Simulation summary

Compound  Space group  System  Functional  Remark  Result
Ge1 Li1 Tb1  P-62m  n-type carriers  DFT-HSE06  -  Seebeck coefficient α for a doping density of 1e+18/cm³ at 300 K -41 μV K⁻¹; Seebeck coefficient α for a doping density of 1e+19/cm³ at 300 K -45 μV K⁻¹; Seebeck coefficient α for a doping density of 1e+20/cm³ at 300 K -41 μV K⁻¹; Seebeck coefficient α for a doping density of 1e+21/cm³ at 300 K -10 μV K⁻¹
As4 Ba2 Ca1 Ga2  C2/m  valence-band holes  HSE06 + spin-orbit coupling  -  Seebeck coefficient α for a doping density of 1e+18/cm³ at 300 K 572 μV K⁻¹; Seebeck coefficient α for a doping density of 1e+19/cm³ at 300 K 375 μV K⁻¹; Seebeck coefficient α for a doping density of 1e+20/cm³ at 300 K 190 μV K⁻¹; Seebeck coefficient α for a doping density of 1e+21/cm³ at 300 K 53 μV K⁻¹
H4 K2 Pt1  P4_2/mnm  valence-band holes  HSE06 + spin-orbit coupling  The holes are so heavy that they may hop rather than move in bands, which the calculation assumes  Seebeck coefficient α for a doping density of 1e+18/cm³ at 300 K 836 μV K⁻¹; Seebeck coefficient α for a doping density of 1e+19/cm³ at 300 K 638 μV K⁻¹; Seebeck coefficient α for a doping density of 1e+20/cm³ at 300 K 439 μV K⁻¹; Seebeck coefficient α for a doping density of 1e+21/cm³ at 300 K 238 μV K⁻¹
Cl4 Cs6 O1  R-3c  n-type carriers  r2SCAN + spin-orbit coupling  -  Seebeck coefficient α for a doping density of 1e+18/cm³ at 300 K -384 μV K⁻¹; Seebeck coefficient α for a doping density of 1e+19/cm³ at 300 K -195 μV K⁻¹; Seebeck coefficient α for a doping density of 1e+20/cm³ at 300 K -60 μV K⁻¹
AgInGeTe4  I-4  holes  HSE06 + spin-orbit coupling  -  Seebeck coefficient α for a doping density of 1e+18/cm³ at 300 K 409 μV K⁻¹; Seebeck coefficient α for a doping density of 1e+19/cm³ at 300 K 233 μV K⁻¹; Seebeck coefficient α for a doping density of 1e+20/cm³ at 300 K 103 μV K⁻¹; Seebeck coefficient α for a doping density of 1e+21/cm³ at 300 K 33 μV K⁻¹
tetragonal TlS  I4/mcm  n-type carriers  r2SCAN + spin-orbit coupling  The undoped crystal's own electrons and holes change the coefficient by 10 μV/K or more up to 10¹⁸ per cm³ at 600 K and up to 10¹⁹ at 900 K, and the second set's often at heavier doping and lower temperature too. Those values hang on the gap, and on giving electrons and holes the same relaxation time. r2SCAN usually makes a gap too narrow. HSE06 gives these bands a gap of 1.04 eV  Seebeck coefficient α for a doping density of 1e+18/cm³ at 300 K -472 μV K⁻¹; Seebeck coefficient α for a doping density of 1e+19/cm³ at 300 K -277 μV K⁻¹; Seebeck coefficient α for a doping density of 1e+20/cm³ at 300 K -111 μV K⁻¹; Seebeck coefficient α for a doping density of 1e+21/cm³ at 300 K -42 μV K⁻¹
Cs3 F7 Si1  P4/mbm  n-type carriers  r2SCAN + spin-orbit coupling  -  Seebeck coefficient α for a doping density of 1e+18/cm³ at 300 K -391 μV K⁻¹; Seebeck coefficient α for a doping density of 1e+19/cm³ at 300 K -201 μV K⁻¹; Seebeck coefficient α for a doping density of 1e+20/cm³ at 300 K -62 μV K⁻¹
Ca1 O2  Immm  n-type carriers  HSE06 + spin-orbit coupling  -  Seebeck coefficient α for a doping density of 1e+18/cm³ at 300 K -556 μV K⁻¹; Seebeck coefficient α for a doping density of 1e+19/cm³ at 300 K -359 μV K⁻¹; Seebeck coefficient α for a doping density of 1e+20/cm³ at 300 K -174 μV K⁻¹; Seebeck coefficient α for a doping density of 1e+21/cm³ at 300 K -59 μV K⁻¹
ordered Hf0.25Zr0.75O2  P-1  n-type carriers  HSE06 + spin-orbit coupling  -  Seebeck coefficient α for a doping density of 1e+18/cm³ at 300 K -595 μV K⁻¹; Seebeck coefficient α for a doping density of 1e+19/cm³ at 300 K -397 μV K⁻¹; Seebeck coefficient α for a doping density of 1e+20/cm³ at 300 K -208 μV K⁻¹; Seebeck coefficient α for a doping density of 1e+21/cm³ at 300 K -62 μV K⁻¹
Au1 F4 Rb1  I4/mcm  n-type carriers  r2SCAN + spin-orbit coupling  The electrons are so heavy that they may hop rather than move in bands, which the calculation assumes  Seebeck coefficient α for a doping density of 1e+18/cm³ at 300 K -727 μV K⁻¹; Seebeck coefficient α for a doping density of 1e+19/cm³ at 300 K -529 μV K⁻¹; Seebeck coefficient α for a doping density of 1e+20/cm³ at 300 K -331 μV K⁻¹; Seebeck coefficient α for a doping density of 1e+21/cm³ at 300 K -138 μV K⁻¹
2H-MoS2  P6_3/mmc  valence-band holes  r2SCAN + spin-orbit coupling  The undoped crystal's own electrons and holes change the coefficient by 10 μV/K or more up to 10¹⁸ per cm³ at 900 K, and the second set's often at heavier doping and lower temperature too. Those values hang on the gap, and on giving electrons and holes the same relaxation time. r2SCAN usually makes a gap too narrow. HSE06 gives these bands a gap of 1.42 eV  Seebeck coefficient α for a doping density of 1e+18/cm³ at 300 K 455 μV K⁻¹; Seebeck coefficient α for a doping density of 1e+19/cm³ at 300 K 260 μV K⁻¹; Seebeck coefficient α for a doping density of 1e+20/cm³ at 300 K 98 μV K⁻¹; Seebeck coefficient α for a doping density of 1e+21/cm³ at 300 K 23 μV K⁻¹
Ba1 O6 Pt1 Te1  P312  n-type carriers  HSE06 + spin-orbit coupling  -  Seebeck coefficient α for a doping density of 1e+18/cm³ at 300 K -558 μV K⁻¹; Seebeck coefficient α for a doping density of 1e+19/cm³ at 300 K -362 μV K⁻¹; Seebeck coefficient α for a doping density of 1e+20/cm³ at 300 K -184 μV K⁻¹; Seebeck coefficient α for a doping density of 1e+21/cm³ at 300 K -92 μV K⁻¹